Simulation summary

cobalt silicide (Co3Si) (space group No. 65) by r2SCAN => shear modulus G 95 GPa, Young's modulus E 249 GPa
NbRh4Zn2Ga intermetallic (space group No. 123) by r2SCAN => calculated density 10.49 g/cm3, cohesion energy 4.90 eV per atom, density of states at the Fermi level 0.243 per eV per atom
Na2SrTeI2 (space group No. 59) by r²SCAN+rVV10 => total magnetic moment per atom 0.00 μB per atom
niobium nitride (Nb16N17) (space group No. 119) by PBEsol => shear modulus G 219 GPa, Young's modulus E 541 GPa
cesium scandium zirconium nitride (CsScZr2N4) (space group No. 194), (0001)-oriented surface by r²SCAN+rVV10 => surface energy per unit area 0.40 J/m^2
calcium molybdenum oxide (Ca3Mo2O9) (space group No. 62) by r2SCAN => total magnetic moment per atom 0.00 μB per atom
IrS2 (iridium disulfide) (space group No. 2), (01-1)-oriented surface by r2SCAN => surface energy per unit area 0.13 J/m^2
SrCa2Ru2O7 (space group Cmc21) by r²SCAN+rVV10 => volume per atom 12.3 A^3/atom
sodium hafnium nitride (NaHf6N7) (space group No. 164) by r²SCAN+rVV10 => enthalpy of formation -1.77 eV per atom
calcium nickel indium nitride (CaNi6InN2) (space group No. 225), (110)-oriented surface, spin-paired calculation by r2SCAN => work function Φ 3.81 eV
copper cobalt oxide (Cu5Co6O12) (space group No. 160) by r²SCAN+U+rVV10 => calculated density 6.41 g/cm3, signed distance to the hull of all other phases (positive above) 77 meV per atom, density of states at the Fermi level 0.04 per eV per atom
SrLaAgHgO4 (space group No. 10) by HSE06 => calculated band-gap energy 3.62 eV
orthorhombic dysprosium orthoferrite by r²SCAN+U => calculated density 7.87 g/cm3, signed distance to the hull of all other phases (positive above) -19 meV per atom; vs lab value: density = 7.82 g/cm³ (perovskite, from unit-cell volume)
Ac2Si2S7 (space group No. 2) by r2SCAN => enthalpy of formation -1.58 eV per atom
Cu2SiTe2Se (space group No. 36) by HSE06 => calculated band-gap energy 1.01 eV
CoAl5 intermetallic (space group No. 140) by r2SCAN => enthalpy of formation -0.23 eV per atom
LiSn2O3(OH)3 (space group No. 8) by HSE06 => calculated band-gap energy 4.86 eV
calcium nickel arsenide (CaNiAs) (space group No. 109) by r²SCAN+rVV10 => calculated density 5.12 g/cm3, signed distance to the hull of all other phases (positive above) 2 meV per atom, cohesion energy 4.30 eV per atom, density of states at the Fermi level 0.46 per eV per atom
SrCuZnGaS4 (space group No. 82) by r2SCAN => bulk modulus 56 GPa
zinc beryllium telluride (Zn3BeTe4) (space group No. 215), interstitial hydrogen atom (H(i)) by r²SCAN+rVV10, against HSE06's band edges => donor ionization energy ΔED from the conduction band edge 1.94 eV, acceptor level above the VBM 0.83 eV, depth of the defect's deepest level from the nearer band edge 0.83 eV, H⁺ interstitial formation energy at the valence band edge 1.35 eV
iron gallium vanadium oxide (Fe2GaV3O12) (space group No. 63), (100)-oriented surface by r²SCAN+U => surface energy per unit area 0.86 J/m^2
B2TeO6 (space group No. 147) by r2SCAN => total magnetic moment per atom 0.00 μB per atom
barium carbide (Ba2C3) (space group No. 12) by r²SCAN+rVV10 => volume per atom 20.3 A^3/atom
Sb8Te (space group No. 164) by r²SCAN+rVV10 => enthalpy of formation 0.03 eV per atom
Ti3Mo2Ru2 (space group R-3m), (11-23) surface by r2SCAN => surface energy per unit area 3.01 J/m^2
TaO2F (tantalum dioxyfluoride) (space group No. 152) by HSE06 => enthalpy of formation -3.16 eV per atom
calcium rhodium oxide (CaRhO3) (space group No. 87) by r2SCAN => volume per atom 11.6 A^3/atom
Ni2Pt8Cu3Zn2Al (101) (space group No. 123) by r2SCAN (remark: on the NiPt4CuZnAl side of (101), O next to Al and Cu, H to Pt) => adsorption energy ΔE_ads of H2O dissociated into neighboring fragments, calculated with r2SCAN -0.85 eV
CsLuScThTe2 (space group P4mm) by r2SCAN => total magnetic moment per atom 0.00 μB per atom
lutetium zinc gallium oxide (LuZnGaO4) (space group No. 10) by r2SCAN => enthalpy of formation -2.58 eV per atom
magnesium hafnium arsenide (MgHfAs2) (space group No. 164), (01-13)-oriented surface by r2SCAN => work function Φ 3.91 eV
strontium palladium fluoride (SrPdF6) (space group No. 148) by r²SCAN+rVV10 => enthalpy of formation -2.56 eV per atom